DFT results

formation of RhH(SH)Cl(CO) from RhCl(CO) and H₂S by gas-phase oxidative addition by r2SCAN-D4//ωB97X-D3(BJ) (remark: the same calculation in ωB97M-V missed its lab check on transition metals' reaction enthalpies) -> reaction enthalpy at 298 K -143.5 kJ/mol